Ge4 Ni3 Pt1 Ru3 in P3m1, No. 156; HISS; D(E) averaged from about 0.4 eV below to about 0.4 eV above EF: 0.470 states/eV per atom
FeAl6 in Cmcm; r2SCAN+rVV10; D(E) averaged from about 0.4 eV below to about 0.4 eV above EF: 0.296 states/eV per atom
Bi1 Co1 Cu1 Sn1 in P3m1, No. 156, neutral Cu vacancy, simulation box of 36 atoms; DFT (PBEsol); D(E) averaged from about 0.4 eV below to about 0.4 eV above EF: 0.668 states/eV per atom
Ti4InGeC2 in P-6m2, neutral In vacancy, 32-atom cell; SCAN+rVV10; D(E) averaged from about 0.4 eV below to about 0.4 eV above EF: 0.481 states/eV per atom
MgTi4O8 in I-4m2, neutral Mg-on-Ti antisite, 26-atom cell; vdW-DF2; D(E) averaged from about 0.4 eV below to about 0.4 eV above EF: 0.300 states/eV per atom
CsCuAs in P-1; optB86b-vdW; D(E) averaged from about 0.4 eV below to about 0.4 eV above EF: 0.623 states/eV per atom
Mo5 Nb1 W6 in Immm, No. 71, neutral W vacancy (next to 6 Mo and 2 Nb), simulation box of 24 atoms; r2SCAN+SOC; D(E) averaged from about 0.4 eV below to about 0.4 eV above EF: 0.530 states/eV per atom
In2 Pd1 Zr1 in P4/mmm, No. 123, Sn replacing In, 1 in every 16 substituted; HSE06 hybrid DFT; D(E) averaged from about 0.4 eV below to about 0.4 eV above EF: 0.338 states/eV per atom
Ca1 Ni1 Si2 in C2/c, No. 15, As replacing Si (4-fold site), 1 in every 16 substituted; r2SCAN meta-GGA; D(E) averaged from about 0.4 eV below to about 0.4 eV above EF: 0.378 states/eV per atom
GaAl3N2Sb2 in Cmm2; r2SCAN+SOC; D(E) averaged from about 0.4 eV below to about 0.4 eV above EF: 0.202 states/eV per atom
Nb2WMo in P4/mmm, neutral Mo vacancy, 32-atom cell; DFT (PBEsol); D(E) averaged from about 0.4 eV below to about 0.4 eV above EF: 0.730 states/eV per atom
B5 N4 P1 in Imm2, No. 44, neutral B vacancy (next to 2 N and 2 P), simulation box of 70 atoms; DFT (PBEsol) (remark: doubtful: the cell isn't fully relaxed); D(E) averaged from about 0.4 eV below to about 0.4 eV above EF: 0.058 states/eV per atom
Sr2MgPt2Sn3 in Cm, Bi substituting for Sn (site 3 of 3), 1 in 12; HSE12s; D(E) averaged from about 0.4 eV below to about 0.4 eV above EF: 0.333 states/eV per atom
Y5Si3 in P63/mcm; r2SCAN-L; D(E) averaged from about 0.4 eV below to about 0.4 eV above EF: 0.593 states/eV per atom
Au1 Ga4 Pd3 Sr2 in P-4m2, No. 115; r2SCAN+rVV10; D(E) averaged from about 0.4 eV below to about 0.4 eV above EF: 0.476 states/eV per atom
Nb2 Re1 Se8 Sn1 in Cm, No. 8; DFT-LDA; D(E) averaged from about 0.4 eV below to about 0.4 eV above EF: 0.418 states/eV per atom